Al2ScY in P4/mmm by WC (remark: doubtful: it includes the strain energy of another functional's geometry) -> mixing energy relative to YAl and ScAl in the Pm-3m structure 34.92 meV atom⁻¹